DFT results

DFT (PBEsol) gives the Ag-Cu-Pd-Sn compound AgCuPdSn [No. 160] (under 3 GPa) a density of states within about 0.2 eV of the Fermi level of 0.325 states/eV per atom.